Calculated properties

Task: estimate the PBEsol + a wind-force scattering model result for the jump of one solute Sn atom into a neighboring Rh vacancy in Rh (space group Fm-3m) (2.69 Å jump with fractional vector 0, 0.5, 0.5) (remark: the same calculation in r2SCAN missed its lab check; its sign is often wrong in transition metals).
Answer: electron-wind coefficient K, the wind's effective charge times the resistivity (negative if pushed along the electron flow) (current along the jump) 67 μΩ cm